Computed values

## CrMnV2O7 (chromium manganese vanadium oxide) in C2, no. 5
PBEsol results
D(E) averaged from about 0.4 eV below to about 0.4 eV above EF: 0.255 states/eV per atom
spin polarization near the Fermi level: 84.81 %
maximum site-projected spin moment: 3.650 μB

## intermetallic MoCo in R-3m, no. 166, +1.5% biaxial strain in the (0001) plane
PBE results
D(E) averaged from about 0.4 eV below to about 0.4 eV above EF: 1.167 states/eV per atom
maximum site-projected spin moment: 1.014 μB
strain energy Es: 9.478 meV per atom
mean in-plane normal stress in the tension-positive convention: 6.986 GPa

## Mg4VN4 (magnesium vanadium nitride) in P-43m, no. 215, spins ferromagnetic
LDA results
D(E) averaged from about 0.4 eV below to about 0.4 eV above EF: 0.340 states/eV per atom
spin polarization near the Fermi level: 76.55 %
maximum site-projected spin moment: 0.835 μB

## Ga4Al2N3P3 in Cm, -3% biaxial strain in the (100) plane
PBEsol results
D(E) averaged from about 0.4 eV below to about 0.4 eV above EF: 0.035 states/eV per atom
strain energy Es: 17.70 meV per atom
mean in-plane normal stress in the tension-positive convention: -6.262 GPa

## Ta2Se3Te in P3m1
PBE results
D(E) averaged from about 0.4 eV below to about 0.4 eV above EF: 0.575 states/eV per atom

## W2Ti2Se7Te in P3m1, no. 156
vdW-DF-C09 results
D(E) averaged from about 0.4 eV below to about 0.4 eV above EF: 0.319 states/eV per atom

## W6C5 (tungsten carbide) in C2/m, no. 12
PBE results
D(E) averaged from about 0.4 eV below to about 0.4 eV above EF: 0.338 states/eV per atom

## intermetallic RhAg4 in P-1, no. 2, on the lattice of CoAg4
PBE results
D(E) averaged from about 0.4 eV below to about 0.4 eV above EF: 0.538 states/eV per atom

## intermetallic Au2CuSn3 in C2/m, no. 12
PBE results
D(E) averaged from about 0.4 eV below to about 0.4 eV above EF: 0.385 states/eV per atom

## Co3Ni2Si10 (cobalt nickel silicide) in C2/m, no. 12
PBE results
D(E) averaged from about 0.4 eV below to about 0.4 eV above EF: 0.225 states/eV per atom

## Hf3CN2 in P-3m1
LDA results
D(E) averaged from about 0.4 eV below to about 0.4 eV above EF: 0.248 states/eV per atom

## LiF2 (lithium fluoride) in Cmce, no. 64
rVV10 results
D(E) averaged from about 0.4 eV below to about 0.4 eV above EF: 0.185 states/eV per atom
ω_max(Γ) of the simulation cell: 470.5 1/cm

## VTi3Si8 in Pmm2
RPBE results
D(E) averaged from about 0.4 eV below to about 0.4 eV above EF: 0.405 states/eV per atom

## ZrTi3Si8 in Pmm2
RPBE results
D(E) averaged from about 0.4 eV below to about 0.4 eV above EF: 0.289 states/eV per atom

## tetragonal pentamolybdenum trisilicide in I4/mcm, no. 140, +4.5% biaxial strain in the (110) plane
r²SCAN results
D(E) averaged from about 0.4 eV below to about 0.4 eV above EF: 0.661 states/eV per atom

## W2Mo2SeTe7 in Pm, no. 6, -2% biaxial strain in the (001) plane
optB88-vdW results
D(E) averaged from about 0.4 eV below to about 0.4 eV above EF: 0.315 states/eV per atom

## Hf3Nb3Al2C4 in P3m1
PBE results
D(E) averaged from about 0.4 eV below to about 0.4 eV above EF: 0.317 states/eV per atom

## Nb3Al3C5 (niobium aluminum carbide) in P6_3/mmc, no. 194, on the lattice of Hf3Al3C5
r²SCAN results
D(E) averaged from about 0.4 eV below to about 0.4 eV above EF: 0.320 states/eV per atom

## NbZrO4 (niobium zirconium oxide) in P4/nbm, no. 125
WC results
remark: doubtful
D(E) averaged from about 0.4 eV below to about 0.4 eV above EF: 0.588 states/eV per atom

## trivanadium tetrasulfide in P6_3/m, no. 176
WC results
D(E) averaged from about 0.4 eV below to about 0.4 eV above EF: 0.586 states/eV per atom

## TaW3GeSi7 in Cm, no. 8
r²SCAN results
remark: doubtful: the average over energy may be far from the value at the Fermi level itself, and can even change the other way
D(E) averaged from about 0.4 eV below to about 0.4 eV above EF: 0.196 states/eV per atom

## ZrTiV4Si12 (zirconium titanium vanadium silicide) in P2, no. 3, +2.25% shear strain between [100] and [010]
PBE results
D(E) averaged from about 0.4 eV below to about 0.4 eV above EF: 0.367 states/eV per atom

## intermetallic LiMg14Zr in Amm2, no. 38
PBEsol results
D(E) averaged from about 0.4 eV below to about 0.4 eV above EF: 0.502 states/eV per atom

## intermetallic PtNi6CuAl8 in Pmmm, no. 47, -1.5% uniaxial strain along [001], other dimensions held
PBE results
D(E) averaged from about 0.4 eV below to about 0.4 eV above EF: 0.346 states/eV per atom

## cementite-type nickel carbide, +3.6% uniaxial strain along [001]
LDA results
D(E) averaged from about 0.4 eV below to about 0.4 eV above EF: 0.711 states/eV per atom

## Ta7NbC8 (tantalum niobium carbide) in C2/m, no. 12, +2% biaxial strain in the (001) plane
PBE results
D(E) averaged from about 0.4 eV below to about 0.4 eV above EF: 0.336 states/eV per atom
strain energy Es: 17.20 meV per atom
mean in-plane normal stress in the tension-positive convention: 11.96 GPa

## LiC12 (lithium carbide) in P6/mmm, no. 191, +1.2% uniaxial strain along [1-100]
vdW-DF-C09 results
D(E) averaged from about 0.4 eV below to about 0.4 eV above EF: 0.128 states/eV per atom

## Ge5Sn in P2/m, no. 10, -1.2% biaxial strain in the (001) plane
PBEsol results
D(E) averaged from about 0.4 eV below to about 0.4 eV above EF: 0.079 states/eV per atom
strain energy Es: 3.381 meV per atom
mean in-plane normal stress in the tension-positive convention: -1.713 GPa

## iron in I4/mmm, no. 139, +1.6% biaxial strain in the (001) plane
LDA results
D(E) averaged from about 0.4 eV below to about 0.4 eV above EF: 1.535 states/eV per atom
maximum site-projected spin moment: 1.224 μB
lab value: unstrained Fe (γ (fcc), Fm-3m): ordered moment = 0.7 μB (for Fe, approximate, metastable γ-Fe at low temperature)

## intermetallic LaBi2 in Cmce, no. 64, +2% biaxial strain in the (010) plane, other dimensions held
PBEsol results
remark: doubtful
D(E) averaged from about 0.4 eV below to about 0.4 eV above EF: 0.459 states/eV per atom

## Ta2ReMoS8 (tantalum rhenium molybdenum sulfide) in Pmm2, no. 25
LDA results
D(E) averaged from about 0.4 eV below to about 0.4 eV above EF: 0.472 states/eV per atom

## ZrPdNi2Si4 (zirconium palladium nickel silicide) in Pm, no. 6, +4.5% biaxial strain in the (001) plane, other dimensions held
r²SCAN results
D(E) averaged from about 0.4 eV below to about 0.4 eV above EF: 0.438 states/eV per atom
strain energy Es: 53.53 meV per atom
mean in-plane normal stress in the tension-positive convention: 11.82 GPa